a 3-atom Pd cluster on graphene (lowest form found, unreacted with the surface) was studied in r2SCAN+rVV10 (remark: this method missed its lab check; this method wrongly makes the bulk metal magnetic), where its E/atom above the bulk metal equals 2.44 eV. Within r2SCAN+rVV10, a 2-atom Rh cluster on Si(111), with one CH3 on each top Si atom (lowest form found, unreacted with the surface) (remark: this method missed its lab check; may include a change of the surface itself; rests on an intact structure that is metastable against reacting with the surface) is found to have an E/atom above the bulk metal of 3.61 eV and an E_b = (E_slab + n E_atom − E_cluster/slab)/n of 2.17 eV. a supported Ir_4 cluster on a single layer of MoSe2 (most stable structure located, not reacted with the substrate) was studied in rev-vdW-DF2 (remark: the same calculation in r2SCAN+rVV10 missed its lab check), where its E/atom above the bulk metal equals 3.20 eV and its E_b = (E_slab + n E_atom − E_cluster/slab)/n equals 4.50 eV. a 2-atom Mg cluster on bare TiN(111), ending in Ti (lowest form found, unreacted with the surface) was studied in GGA-PBEsol (remark: the same calculation in r2SCAN+rVV10 missed its lab check; the slab's magnetism may be an artefact), where its E/atom above the bulk metal equals -0.42 eV and its E_b = (E_slab + n E_atom − E_cluster/slab)/n equals 2.14 eV.